DFT-PBEsol run on Ni replacing Si at the (111) twin boundary in NiSi with the MnP structure, one antisite atom per 1.14 nm² (remark: not checked against measurements; the antisite atom relaxes over 1 Å off that site) finished: segregation energy at the most stable site, relative to a substitutional site in bulk NiSi (negative = favorable segregation) = -1.10 eV